Simulation summary

When a neutral Cs vacancy in CsVBr3 (P63/mmc) (30-atom cell) is calculated with r2SCAN (remark: not the ground state), the avg. 1NN radial relaxation around the defect (+ outward, − inward) is 0.029 angstrom and the displacement d_max of the most displaced host atom is 0.057 angstrom.

We ran PBE on a neutral Te vacancy (site 1 of 2) in IrSeTe (R3) (24-atom cell) and found that its avg. 1NN radial relaxation around the defect (+ outward, − inward) is 0.032 angstrom and its displacement d_max of the most displaced host atom is 0.200 angstrom.

We ran PBEsol on a neutral vacant Ge site in tetragonal WGeSi (P4/nmm) (24-atom cell) and found that its avg. 1NN radial relaxation around the defect (+ outward, − inward) is -0.055 angstrom and its displacement d_max of the most displaced host atom is 0.178 angstrom.

When a neutral vacant Ga site in hexagonal TbYGa₄ (P6/mmm) (24-atom cell) is calculated with PBEsol, the avg. 1NN radial relaxation around the defect (+ outward, − inward) is -0.205 angstrom and the displacement d_max of the most displaced host atom is 0.205 angstrom.

We ran PBEsol on neutral Si on the Sn site (site 2 of 4) in monoclinic Sn₂GeSi₅ (Cm) (48-atom cell) and found that its avg. 1NN radial relaxation around the defect (+ outward, − inward) is -0.180 angstrom and its displacement d_max of the most displaced host atom is 0.198 angstrom.

We ran PBEsol on a neutral Si vacancy (next to 2 Co and 2 Ni) in Co3NiSi8 (Pmmm) (24-atom cell) and found that its avg. 1NN radial relaxation around the defect (+ outward, − inward) is -0.104 angstrom and its displacement d_max of the most displaced host atom is 0.115 angstrom.

We ran PBEsol on neutral Ni on the Fe site in tetragonal FeCo₄Ni₃ (P-4m2) (32-atom cell) and found that its avg. 1NN radial relaxation around the defect (+ outward, − inward) is -0.004 angstrom and its displacement d_max of the most displaced host atom is 0.017 angstrom.

When a neutral vacant Cs site in cubic Cs₂FeCdC₆N₆ (Fm-3m) (32-atom cell) is calculated with PBE, the avg. 1NN radial relaxation around the defect (+ outward, − inward) is 0.042 angstrom and the displacement d_max of the most displaced host atom is 0.105 angstrom.

We ran PBE on neutral In on the Cu site in alpha-CuInSe₂ (32-atom cell) and found that its avg. 1NN radial relaxation around the defect (+ outward, − inward) is 0.246 angstrom and its displacement d_max of the most displaced host atom is 0.249 angstrom.

We ran PBEsol on a neutral vacant Ta site in tetragonal Ta₂NbRu₃ (P4/mmm) (24-atom cell) and found that its avg. 1NN radial relaxation around the defect (+ outward, − inward) is -0.020 angstrom and its displacement d_max of the most displaced host atom is 0.119 angstrom.

When a neutral vacant Hf site in tetragonal HfO₂ (P4₂/nmc) (under +2.25% of biaxial strain in the (001) plane, 24-atom cell) is calculated with LDA, the avg. 1NN radial relaxation around the defect (+ outward, − inward) is 0.128 angstrom and the displacement d_max of the most displaced host atom is 0.218 angstrom.

We ran PBE on a neutral vacant Fe site in cubic MnFePd₆ (Fm-3m) (32-atom cell) and found that its avg. 1NN radial relaxation around the defect (+ outward, − inward) is 0.008 angstrom and its displacement d_max of the most displaced host atom is 0.008 angstrom.